Simulation summary

VMoSi [No. 189] by DFT (r2SCAN) → Mo quadrupolar coupling constant C_Q (absolute value) 3.44 MHz, maximum molybdenum nuclear quadrupole resonance (NQR) frequency 1.03 MHz
Ti₄Co₇Ge₆ [No. 229] by DFT (r2SCAN) → Ge quadrupolar coupling constant C_Q (absolute value) 15.1 MHz, maximum germanium nuclear quadrupole resonance (NQR) frequency 2.52 MHz
LiZnPO₄ [No. 33] by DFT (r2SCAN) → Zn quadrupolar coupling constant C_Q (absolute value) 6.07 MHz, maximum zinc nuclear quadrupole resonance (NQR) frequency 1.66 MHz, principal EFG component V_zz at the P site 0.41 ×10²¹ V/m², η of the EFG at P 0.94
La2NI2F [Ibam] by r2SCAN+rVV10 → N quadrupolar coupling constant C_Q (absolute value) 0.393 MHz, maximum nitrogen nuclear quadrupole resonance (NQR) frequency 0.365 MHz, principal EFG component V_zz at the I site -5.05 ×10²¹ V/m², η of the EFG at I 0.41, I quadrupolar coupling constant C_Q (absolute value) 84.0 MHz, maximum iodine nuclear quadrupole resonance (NQR) frequency 24.4 MHz
La₂Zn₄InAl₃ [No. 115] by DFT (r2SCAN) → In quadrupolar coupling constant C_Q (absolute value) 171 MHz, maximum indium nuclear quadrupole resonance (NQR) frequency 28.4 MHz
Zr₃Ru₃SiP₂ [No. 189] by DFT (r2SCAN) → Ru quadrupolar coupling constant C_Q (absolute value) 43.1 MHz, maximum ruthenium nuclear quadrupole resonance (NQR) frequency 12.5 MHz, principal EFG component V_zz at the Si site -2.64 ×10²¹ V/m², η of the EFG at Si 0.00, principal EFG component V_zz at the P site -2.09 ×10²¹ V/m², η of the EFG at P 0.00
YPoBr [No. 59] by r2SCAN+rVV10 → Br quadrupolar coupling constant C_Q (absolute value) 76.6 MHz, maximum bromine nuclear quadrupole resonance (NQR) frequency 39.4 MHz
ZnMnCr2O6 [R3] by r2SCAN+U → Mn quadrupolar coupling constant C_Q (absolute value) 4.23 MHz, maximum manganese nuclear quadrupole resonance (NQR) frequency 1.27 MHz
Ba₂GeF₈ [No. 12] by DFT (r2SCAN) → Ge quadrupolar coupling constant C_Q (absolute value) 8.18 MHz, maximum germanium nuclear quadrupole resonance (NQR) frequency 1.32 MHz
BaSrPd₂As₄ [No. 38] by DFT (r2SCAN) → Sr quadrupolar coupling constant C_Q (absolute value) 6.69 MHz, maximum strontium nuclear quadrupole resonance (NQR) frequency 1.07 MHz
LiLa2VO6 [P-1] by DFT (r2SCAN) → V quadrupolar coupling constant C_Q (absolute value) 5.19 MHz, maximum vanadium nuclear quadrupole resonance (NQR) frequency 1.09 MHz
KGdMgSe₃ [No. 63] by r2SCAN+rVV10 → Gd quadrupolar coupling constant C_Q (absolute value) 309 MHz, maximum gadolinium nuclear quadrupole resonance (NQR) frequency 158 MHz, principal EFG component V_zz at the Mg site -1.17 ×10²¹ V/m², η of the EFG at Mg 0.02, Mg quadrupolar coupling constant C_Q (absolute value) 5.61 MHz, maximum magnesium nuclear quadrupole resonance (NQR) frequency 1.68 MHz
RbCaFe₂I₈ [No. 1] by r2SCAN+U+rVV10 → Ca quadrupolar coupling constant C_Q (absolute value) 0.205 MHz, maximum calcium nuclear quadrupole resonance (NQR) frequency 0.042 MHz
BiGa₂OF₇ [No. 44] by DFT (r2SCAN) → Ga quadrupolar coupling constant C_Q (absolute value) 25.3 MHz, maximum gallium nuclear quadrupole resonance (NQR) frequency 13.3 MHz, principal EFG component V_zz at the O site -10.4 ×10²¹ V/m², η of the EFG at O 0.19, O quadrupolar coupling constant C_Q (absolute value) 6.42 MHz, maximum oxygen nuclear quadrupole resonance (NQR) frequency 1.91 MHz
TlBiVCl₆ [No. 163] by r2SCAN+U+rVV10 → Cl quadrupolar coupling constant C_Q (absolute value) 16.3 MHz, maximum chlorine nuclear quadrupole resonance (NQR) frequency 8.76 MHz
RbCuCdF₆ [No. 74] by DFT (r2SCAN) → Cu quadrupolar coupling constant C_Q (absolute value) 30.3 MHz, maximum copper nuclear quadrupole resonance (NQR) frequency 15.2 MHz, principal EFG component V_zz at the Cd site 11.2 ×10²¹ V/m², η of the EFG at Cd 0.85